Simulation summary

- single C-for-W substitution 1.2 Å under the terminating Si plane of tetragonal WSi2(112), C displaced from the lattice site after relaxation: rev-vdW-DF2 (remark: this method missed its lab check on pure metals; a host atom moved far off its site; metastable, as a structure with a displaced host atom lies lower) substitution energy (C taken from gaseous CH4 minus 2 H2, W returned to solid W) 4.53 eV
- substitutional Ta at a lattice site 0.7 Å below the stepped Rh(211) surface: rev-vdW-DF2 (remark: this method missed its lab check on pure metals) substitution energy (Ta taken from solid Ta, Rh returned to solid Rh) -1.97 eV, segregation energy (from the like site 4.5 Å deep, negative if this site is favored) -0.09 eV
- Al in place of one Ru atom 2.1 Å below the Ru(0001) surface: r²SCAN+rVV10 on rescaled rev-vdW-DF2 geometries (remark: the same calculation in rev-vdW-DF2 missed its lab check on pure metals) substitution energy (Al taken from solid Al, Ru returned to solid Ru) -0.93 eV, segregation energy (from the like site 4.2 Å deep, negative if this site is favored) -0.28 eV
- S in place of one Ru atom 2.2 Å below the Ru/Si-terminated CsCl-type RuSi(110) surface: rev-vdW-DF2 (remark: this method missed its lab check on pure metals; metastable, as the impurity lies over 1 eV lower away from the site) substitution energy (S taken from gaseous H2S minus H2, Ru returned to solid Ru) 3.59 eV, segregation energy (from the like site 4.2 Å deep, negative if this site is favored) -0.32 eV
- single B_Si defect 3.0 Å beneath the Si-terminated NiSi2(111) surface: BEEF-vdW on rescaled rev-vdW-DF2 geometries (remark: the same calculation in rev-vdW-DF2 missed its lab check on pure metals) substitution energy (B taken from gaseous BH3 minus 3/2 H2, Si returned to solid Si) 0.65 eV, segregation energy (from the like site 4.6 Å deep, negative if this site is favored) 0.01 eV
- As_Co defect at a site 4.0 Å under the (0001) surface of ferromagnetically ordered Co: RPBE on rescaled rev-vdW-DF2 geometries (remark: the same calculation in rev-vdW-DF2 missed its lab check on pure metals) substitution energy (As taken from gaseous AsH3 minus 3/2 H2, Co returned to ferromagnetic solid Co) -0.28 eV
- I substituting for one Si atom at a depth of 0.4 Å in Sc-terminated ScSi(010), axes c < a < b, I relaxes off the site: RPBE on rescaled rev-vdW-DF2 geometries (remark: the same calculation in rev-vdW-DF2 missed its lab check on pure metals; run without spin, though it may be magnetic) substitution energy (I taken from gaseous HI minus ½ H2, Si returned to solid Si) -1.13 eV, segregation energy (from the like site 5.4 Å deep, negative if this site is favored) -3.84 eV
- Cu in place of one Nb atom 0.7 Å below the Si-terminated NbSi2(10-12) surface: RPBE on rescaled rev-vdW-DF2 geometries (remark: the same calculation in rev-vdW-DF2 missed its lab check on pure metals) substitution energy (Cu taken from solid Cu, Nb returned to solid Nb) 1.55 eV, segregation energy (from the like site 4.1 Å deep, negative if this site is favored) -1.69 eV
- Ti substituting for one Si atom at a depth of 4.4 Å in Si-terminated tetragonal MoSi2(112): RPBE on rescaled rev-vdW-DF2 geometries (remark: the same calculation in rev-vdW-DF2 missed its lab check on pure metals) substitution energy (Ti taken from solid Ti, Si returned to solid Si) 0.62 eV
- Sb substituting for one Ir atom at a depth of 0.8 Å in Si-terminated IrSi(011), indexed with b < a < c, Sb off-site after relaxation: BEEF-vdW on rescaled rev-vdW-DF2 geometries (remark: the same calculation in rev-vdW-DF2 missed its lab check on pure metals; metastable, as the impurity lies lower away from the site) substitution energy (Sb taken from gaseous SbH3 minus 3/2 H2, Ir returned to solid Ir) -0.58 eV
- O_Ir defect 4.4 Å below the Ir(111) surface, O displaced from the lattice site after relaxation: r²SCAN+rVV10 on rescaled rev-vdW-DF2 geometries (remark: the same calculation in rev-vdW-DF2 missed its lab check on pure metals) substitution energy (O taken from gaseous H2O minus H2, Ir returned to solid Ir) 4.23 eV
- ruthenium replacing one silicon atom in the topmost atomic plane of the nickel/silicon-terminated (111) surface of NiSi, indexed with b < a < c, Ru off-site after relaxation: BEEF-vdW on rescaled rev-vdW-DF2 geometries (remark: the same calculation in rev-vdW-DF2 missed its lab check on pure metals; a whole plane shifted sideways, so it may depend on the slab's size; metastable, as a structure with a displaced host atom lies lower) substitution energy (Ru taken from solid Ru, Si returned to solid Si) 1.36 eV, segregation energy (from the like site 4.9 Å deep, negative if this site is favored) -0.80 eV